{"compound": "HfO2", "space_group": "Pca21", "system": "F_O center, charge 0, spin 1/2, on the O site with 3 Hf at a mean 2.10 Å, about C1 symmetry, nucleus: Hf with 6 O at 2.06 to 2.38 Å and 1 F at 2.19 Å, with the most spin", "method": "HSE06", "remark": "hardly checked against measurements for such a metal; this charge is never the stable one; the electron may be partly the host's own; the orbital term is left out, and may be large; the isotropic part lacks core polarization", "¹⁷⁷Hf Fermi contact hyperfine interaction [MHz]": -10.1, "¹⁷⁷Hf dipolar HFC A_dip (A∥ = A_iso + 2A_dip) [MHz]": 6.59}